Simulation summary

Q: What does DFT (r2SCAN) give for a 2D form of tungsten sulfide WS₂?
A: The work function is 5.08 eV.

Q: What does hybrid DFT (HSE06) give for a 2D form of chromium niobium selenide CrNbSe₄ (remark: doubtful: this k-mesh is coarse for a metal)?
A: The work function is 5.32 eV.

Q: What does DFT (LDA) give for a 2D form of V₃S₂Se₄ (using the Sn₃S₂Se₄ cell parameters) (remark: doubtful)?
A: The work function is 5.55 eV.

Task: estimate the DFT (PBEsol) result for a 2D form of copper oxide CuO.
Answer: work function 5.03 eV